DFT results

r²SCAN gives interstitial Li at the P core of the 60° perfect dislocation in cubic gallium(III) phosphide (GaP) [F4̄3m] (Burgers vector 1/2⟨110⟩, line along ⟨110⟩, glide plane (111), core structure: glide set, with a 5/7 ring and a single period, one defect per 15.4 Å of line) a distance from Li to its nearest atom (at the core, charge +1) of 2.46 Å, a Löwdin charge of Li (at the core, charge +1) of 0.74 e, a distance of its best site from the core's centre (charge +1) of 1.4 Å and an excess Voronoi volume of its best site in the clean core (charge +1) of 4.3 %.